Relaxed structures from a DFT study of N on O's site near the interface of amorphous HfO2 on amorphous InGa3Zn2O8

They can include metastable forms and reference structures, such as a clean host or a free molecule. Learned potentials proposed many of the starting structures, and made any amorphous part.

A periodic cell (Ga30Hf40In10NO159Zn20, charge +4, net moment 1 μB), relaxed in HSE06:
260
Lattice="11 0 0 0 11 0 0 0 25.96" pbc="T T T"
O 6.394 8.345 0.002
Ga 0.912 4.919 0.193
O 0.631 1.43 0.51
Ga 1.868 9.377 0.591
O 4.574 5.749 0.743
O 4.454 10.952 0.655
O 0.685 7.989 0.751
O 10.313 5.867 0.944
O 3.511 8.472 0.916
Zn 4.865 1.869 0.979
In 9.716 2.425 1.062
O 7.736 9.954 1.359
O 1.892 5.594 1.656
O 7.29 5.868 1.714
Zn 7.319 0.835 1.805
Zn 7.186 7.959 1.809
In 9.796 9.866 1.926
O 0.998 10.362 1.933
O 3.233 1.969 2.111
O 6.282 2.631 2.146
Zn 5.786 4.591 2.05
Ga 4.606 9.782 2.115
Ga 1.442 1.341 2.218
Ga 0.536 6.824 2.284
Zn 2.739 3.857 2.362
In 3.507 6.821 2.436
O 9.184 7.818 2.359
O 9.35 0.906 2.536
O 8.971 3.702 2.504
O 0.885 3.16 2.613
Ga 9.006 5.564 2.555
O 5.348 8.103 2.798
O 5.841 0.06 3.084
O 1.721 7.889 3.212
O 4.209 4.792 3.296
O 3.359 10.174 3.408
Zn 7.622 2.935 3.603
O 10.688 5.782 3.564
Zn 4.091 1.007 3.673
Ga 1.505 9.719 3.701
O 1.189 0.76 4.07
Ga 0.408 4.165 4.099
O 10.323 9.679 4.074
O 8.277 6.035 4.294
In 9.131 7.935 4.522
In 10.11 0.854 4.565
Ga 5.576 7.848 4.648
Ga 6.8 10.638 4.579
O 3.719 6.947 4.659
O 7.185 8.869 4.698
O 8.086 0.903 5.095
O 10.345 2.999 5.081
O 6.766 3.557 5.139
O 1.904 4.701 5.14
Ga 3.732 5.076 5.09
O 3.734 1.896 5.273
Ga 7.37 5.193 5.617
O 1.704 9.454 5.562
O 5.997 6.402 5.679
Ga 2.849 8.087 5.813
In 1.965 1.146 6.028
O 5.937 0.179 6.119
Zn 5.216 2.761 6.087
O 4.629 8.696 6.271
O 9.818 7.849 6.485
O 10.805 0.352 6.613
Zn 0.038 9.34 6.589
O 4.335 4.436 6.724
Ga 7.52 1.043 6.9
Ga 10.5 3.272 6.893
Zn 1.623 5.202 7.042
Ga 4.723 10.325 7.147
O 1.218 2.658 7.236
O 2.106 7.218 7.224
O 10.723 5.045 7.303
O 8.087 5.245 7.349
Zn 5.808 7.289 7.336
O 3.031 10.965 7.465
O 6.362 2.28 7.638
Ga 9.543 6.438 7.618
O 9.152 2.277 7.719
O 8.273 10.733 8.029
Ga 9.953 0.545 8.331
O 7.261 7.712 8.486
Ga 4.367 4.533 8.627
O 0.256 9.843 8.643
In 7.675 3.6 8.694
O 4.649 6.617 8.735
O 2.539 5.05 8.84
O 5.608 10.332 8.781
Ga 2.89 7.084 8.863
Ga 2.071 10.4 8.936
Zn 1.939 2.704 8.992
Ga 7.349 9.418 9.124
Zn 5.469 1.418 9.274
O 3.942 2.779 9.325
O 10.039 7.045 9.377
O 6.027 4.577 9.62
O 3.166 9.068 9.665
O 1.885 0.913 9.923
O 0.565 3.658 10.037
Ga 10.5 8.783 10.005
O 7.201 1.889 10.13
O 9.894 1.031 10.212
In 6.271 6.653 10.175
O 1.816 6.961 10.331
O 8.712 4.298 10.446
O 8.806 9.461 10.422
Ga 1.458 5.145 10.639
Ga 4.72 9.864 10.589
Ga 9.384 5.989 10.791
O 6.266 8.834 10.796
O 4.805 0.635 11.029
Ga 8.251 0.717 11.148
In 10.08 2.937 11.199
O 0.753 9.319 11.317
Zn 0.925 0.295 11.445
In 3.548 2.237 11.39
O 7.94 6.843 11.457
Zn 6.697 3.17 11.588
Ga 2.294 8.277 11.562
O 2.654 4.206 11.703
O 4.84 6.438 11.719
O 10.877 5.715 11.851
Ga 7.968 8.689 12.124
O 3.838 9.18 12.213
O 8.098 2.122 12.545
Ga 4.049 5.029 12.484
O 7.696 10.59 12.495
O 5.082 3.453 12.621
O 2.274 1.226 12.659
O 10.491 0.663 12.789
O 2.11 6.976 12.914
Zn 5.283 7.768 12.959
O 9.724 8.277 13.034
O 10.769 2.825 13.191
Hf 0.009 6.786 13.606
N 10.793 1.629 13.682
O 6.972 8.176 13.672
Zn 10.273 9.887 13.863
Zn 4.256 9.974 13.915
Hf 7.505 0.868 14.154
O 3.967 5.35 14.346
Zn 7.775 6.706 14.505
Hf 1.947 1.273 14.576
O 9.508 5.806 14.572
O 1.072 8.353 14.666
O 6.947 4.828 14.788
Hf 2.793 7.011 14.818
O 4.477 8.176 14.847
O 5.916 1.985 14.939
O 5.979 10.524 15.024
Hf 5.215 3.868 15.062
O 1.155 5.747 15.112
O 8.889 10.739 15.052
O 0.577 10.781 15.244
O 3.245 10.926 15.186
O 8.674 2.263 15.296
O 3.356 2.549 15.495
Hf 8.78 4.218 15.649
O 0.803 2.211 16
Hf 10.079 1.027 16.124
Hf 4.801 0.816 16.3
Hf 6.04 8.828 16.296
O 7.586 7.45 16.429
Hf 0.928 9.247 16.554
O 2.297 7.537 16.771
O 10.513 7.742 16.844
O 10.491 4.291 16.887
O 5.199 4.104 17.047
Hf 0.575 6.006 17.029
Hf 2.149 2.943 17.266
O 7.902 4.526 17.309
O 4.77 9.968 17.406
O 5.157 7.36 17.475
O 10.271 10.306 17.491
O 6.173 1.303 17.69
O 3.648 1.76 17.918
O 9.615 1.83 17.94
Hf 6.57 5.853 17.885
Hf 8.868 8.387 17.921
O 7.323 9.684 17.852
O 2.211 10.019 17.87
O 2.019 4.824 17.965
Hf 3.486 8.226 18.427
O 1.183 1.861 18.632
Hf 5.402 2.91 18.872
Hf 10.287 3.606 18.944
O 8.02 6.851 18.93
O 10.764 5.737 18.956
O 1.577 7.683 19.186
Hf 6.568 0.093 19.344
Hf 10.178 0.404 19.287
Hf 2.79 0.437 19.389
O 5.978 4.862 19.468
O 3.72 6.47 19.626
O 9.995 8.395 19.611
O 7.022 2.186 19.907
O 4.771 0.983 20.01
O 8.833 4.392 19.981
Hf 1.75 5.75 19.978
O 3.594 9.531 20.021
O 0.877 10.704 20.128
O 8.467 10.797 20.113
O 4.197 3.435 20.428
O 0.793 3.924 20.361
O 10.051 2.036 20.503
Hf 9.412 6.368 20.47
Hf 0.751 8.758 20.717
O 6.264 9.799 20.977
O 2.445 1.544 21.154
Hf 4.684 5.346 21.184
Hf 7.719 3.372 21.425
O 0.334 6.751 21.375
O 8.22 7.66 21.488
Hf 0.682 2.311 21.627
O 2.638 5.623 21.771
Hf 4.452 9.081 21.882
Hf 8.141 9.621 21.903
Hf 4.286 2.041 22.049
O 6.573 4.926 21.972
O 5.324 7.199 21.989
O 10.292 9.566 21.995
O 2.333 8.457 22.064
O 9.012 5.362 22.293
O 6.289 2.21 22.535
O 4.303 10.99 22.545
O 4.234 4.001 22.9
O 8.765 2.771 23.036
Hf 7.223 6.646 22.958
Hf 1.709 6.809 23.139
O 0.562 3.488 23.208
O 0.483 0.964 23.305
O 7.221 8.701 23.526
O 8.708 10.758 23.557
Hf 10.7 10.204 23.846
O 3.221 1.743 24.048
Hf 9.69 4.394 23.952
O 0.382 8.26 23.967
O 4.291 8.932 24.033
Hf 7.158 2.178 24.445
O 3.179 6.37 24.421
O 0.367 5.824 24.5
O 5.859 5.96 24.491
O 8.639 6.432 24.584
Hf 3.981 10.879 24.582
O 6.125 0.316 24.663
Hf 1.333 2.203 24.758
Hf 4.2 4.49 24.805
O 1.959 10.386 25.03
O 8.105 3.883 25.153
Hf 7.531 9.97 25.206
O 5.475 3.015 25.401
Hf 10.25 7.39 25.415
Hf 4.702 7.48 25.392
O 10.742 3.531 25.579
O 2.397 3.845 25.564
O 9.646 9.403 25.554
Zn 7.307 5.498 25.814
O 8.239 1.229 25.926

A periodic cell (Ga30Hf40In10O160Zn20), relaxed in r2SCAN:
260
Lattice="11 0 0 0 11 0 0 0 25.96" pbc="T T T"
Ga 0.894 4.873 0.162
O 0.633 1.391 0.437
Ga 1.844 9.352 0.553
O 4.367 10.925 0.639
O 4.563 5.705 0.752
O 0.529 8.081 0.83
O 10.304 5.829 0.942
O 3.47 8.428 0.89
Zn 4.861 1.819 0.968
In 9.714 2.414 1.028
O 7.704 9.923 1.326
O 1.873 5.586 1.612
Zn 7.32 0.81 1.733
O 7.234 5.812 1.713
Zn 7.13 7.921 1.772
In 9.807 9.779 1.816
O 1.073 10.373 1.927
Zn 5.751 4.532 2.047
O 3.229 1.939 2.102
O 6.27 2.6 2.124
Ga 4.558 9.762 2.095
Ga 1.435 1.306 2.162
Zn 2.732 3.827 2.244
Ga 0.52 6.798 2.266
O 9.075 7.739 2.327
O 9.384 0.84 2.433
In 3.502 6.781 2.434
O 0.861 3.146 2.526
O 8.936 3.655 2.516
Ga 8.961 5.53 2.535
O 5.306 8.077 2.797
O 5.78 0.063 2.978
O 1.729 7.858 3.171
O 4.14 4.743 3.29
O 3.379 10.139 3.469
Zn 7.582 2.847 3.625
O 10.667 5.766 3.552
Zn 4.023 0.997 3.731
Ga 1.519 9.69 3.701
Ga 0.399 4.139 4.033
O 10.3 9.617 3.963
O 1.194 0.752 4.063
O 8.243 5.973 4.283
In 10.075 0.779 4.456
In 9.055 7.911 4.475
Ga 6.727 10.641 4.475
O 3.659 6.875 4.68
Ga 5.504 7.859 4.664
O 7.124 8.885 4.68
O 7.988 0.977 4.889
O 10.361 2.939 4.988
O 6.644 3.538 5.112
Ga 3.616 4.993 5.088
O 3.588 2.078 5.21
O 1.799 4.597 5.22
O 1.637 9.307 5.532
Ga 7.291 5.16 5.595
O 5.967 6.413 5.669
O 5.767 0.28 5.925
Ga 2.804 7.991 5.868
In 1.84 1.342 6.067
Zn 5.077 2.802 6.169
O 4.573 8.699 6.265
O 9.726 7.824 6.428
O 10.751 0.267 6.451
Zn 0.016 9.235 6.561
Ga 7.368 1.159 6.719
Ga 10.328 3.332 6.772
O 4.185 4.473 6.774
Ga 4.652 10.392 7.082
Zn 1.59 5.082 7.204
O 2.932 0.017 7.323
O 10.643 5.046 7.287
O 8.014 5.224 7.316
O 2.096 7.109 7.295
Zn 5.708 7.228 7.348
O 8.936 2.286 7.408
O 0.893 2.588 7.486
O 6.266 2.306 7.626
Ga 9.438 6.44 7.595
O 8.133 10.694 7.676
Ga 9.757 0.539 8.005
O 7.194 7.762 8.412
O 0.306 9.651 8.503
In 7.649 3.572 8.714
Ga 4.239 4.451 8.723
O 4.58 6.538 8.746
O 5.582 10.457 8.659
Ga 2.023 10.362 8.798
Ga 2.911 7.24 8.935
Ga 7.226 9.523 8.941
O 2.362 4.86 8.986
O 4.051 2.685 9.276
O 10.013 7.034 9.292
Zn 5.561 1.414 9.43
Zn 0.577 2.268 9.374
O 3.228 9.102 9.419
O 5.992 4.609 9.616
O 10.009 1.073 9.7
O 1.807 0.763 9.931
Ga 10.396 8.777 9.884
O 7.347 1.877 10.132
In 6.28 6.662 10.15
O 8.722 9.604 10.249
O 8.708 4.322 10.41
O 2.123 6.853 10.497
Ga 1.581 5.009 10.748
O 6.133 8.905 10.664
Ga 4.514 9.848 10.702
Ga 9.427 5.954 10.774
O 4.647 0.621 11.038
O 0.643 3.314 10.96
Ga 8.616 0.791 11.114
In 3.153 2.107 11.059
O 8.034 7.028 11.307
O 0.578 9.136 11.291
Zn 0.869 0.102 11.508
Zn 7.194 3.427 11.504
O 3.013 4.186 11.731
O 0.04 5.846 11.656
O 4.934 6.692 11.801
Ga 2.074 8.123 11.797
Ga 7.652 8.888 11.837
O 3.48 9.265 12.201
O 10.177 0.513 12.264
O 7.531 10.73 12.324
Ga 4.411 5.076 12.409
O 2.037 1.281 12.632
O 8.268 2.187 12.596
In 10.291 2.825 12.554
O 5.942 4.111 12.747
O 2.015 6.892 13.151
Zn 5.583 7.566 13.335
Zn 10.111 9.934 13.524
O 9.798 4.606 13.597
O 10.127 7.992 13.598
O 7.272 8.307 13.565
Hf 0.081 6.24 13.707
Hf 7.348 0.838 14.081
Zn 3.639 9.741 14.072
O 4.354 5.462 14.322
O 5.674 2.083 14.455
Hf 1.722 1.4 14.576
O 10.869 2.381 14.594
Zn 8.583 7.426 14.672
Hf 5.75 4.085 14.846
O 0.377 10.739 14.783
O 4.745 8.255 14.934
O 2.084 8.751 14.946
O 8.782 10.71 14.912
Hf 3.036 6.963 14.987
O 3.246 0.168 15.243
O 1.456 5.638 15.176
O 8.35 2.268 15.322
O 7.309 5.12 15.448
O 5.988 10.743 15.354
O 2.853 2.739 15.548
Hf 9.273 4.139 15.599
O 10.002 6.092 15.615
Hf 9.929 1.01 15.966
Hf 4.718 1.336 16.095
O 7.838 7.753 16.392
Hf 1.156 9.727 16.425
Hf 6.175 9.002 16.526
O 0.992 1.127 16.608
O 5.226 3.442 16.691
O 0 3.93 16.863
O 2.635 7.126 16.94
O 0.003 8.074 16.881
Hf 0.699 6.114 17.007
Hf 1.836 2.889 17.353
O 5.43 7.211 17.399
O 8.565 4.414 17.515
O 10.252 10.388 17.453
Hf 7.038 5.833 17.637
O 5.963 1.154 17.668
O 9.463 1.843 17.825
Hf 9.19 8.527 17.841
O 7.594 9.819 17.855
O 2.46 9.956 17.884
O 3.461 1.807 18.01
O 2.085 4.757 18.145
O 5.079 9.637 18.122
Hf 3.682 8.051 18.458
Hf 5.363 2.869 18.75
Hf 10.058 3.668 18.822
O 10.734 5.767 18.82
O 8.227 6.921 18.791
O 0.783 2.114 19.006
O 6.048 4.79 19.009
Hf 10.134 0.535 19.197
O 1.684 7.606 19.219
Hf 6.503 10.953 19.273
Hf 2.858 0.349 19.427
O 10.13 8.425 19.623
O 3.872 6.441 19.68
O 6.983 2.118 19.782
Hf 1.759 5.691 19.962
O 4.734 0.913 20.075
O 8.77 4.528 20.109
O 0.848 10.764 20.054
O 8.465 10.802 20.13
O 3.372 9.455 20.193
O 4.312 3.441 20.412
O 9.744 2.137 20.534
O 0.548 4.13 20.527
Hf 9.496 6.429 20.46
Hf 0.938 8.805 20.652
O 6.238 9.743 20.989
O 2.431 1.61 21.125
Hf 4.747 5.314 21.157
Hf 7.766 3.186 21.285
Hf 0.599 2.359 21.418
O 0.388 6.803 21.36
O 8.16 7.653 21.38
O 6.669 4.881 21.829
O 2.695 5.594 21.76
Hf 8.177 9.612 21.826
Hf 4.458 9.037 21.913
Hf 4.284 2.006 21.993
O 5.343 7.154 22.034
O 10.346 9.506 21.977
O 2.34 8.439 22.209
O 9.122 5.553 22.412
O 6.297 2.135 22.493
O 4.279 10.962 22.545
O 4.276 3.962 22.884
Hf 7.261 6.615 22.915
O 8.748 2.749 23.017
O 0.531 3.441 23.149
Hf 1.676 6.761 23.1
O 0.47 0.933 23.209
O 7.239 8.67 23.491
O 8.702 10.745 23.508
Hf 10.707 10.178 23.788
Hf 9.7 4.341 23.884
O 3.217 1.731 24.043
O 0.371 8.216 24.002
O 4.311 8.912 24.052
Hf 7.155 2.164 24.401
O 3.15 6.317 24.423
O 0.344 5.792 24.503
O 5.836 5.898 24.462
Hf 3.954 10.863 24.563
O 6.103 0.29 24.67
Hf 1.302 2.161 24.652
O 8.538 6.506 24.674
Hf 4.186 4.436 24.773
O 1.928 10.339 24.975
O 8.092 3.878 25.116
Hf 7.513 9.923 25.145
O 5.472 2.977 25.396
Hf 10.207 7.35 25.392
Hf 4.679 7.419 25.358
O 10.728 3.501 25.541
O 9.61 9.396 25.522
O 2.384 3.8 25.558
Zn 7.26 5.458 25.806
O 8.234 1.219 25.884
O 6.356 8.31 25.943
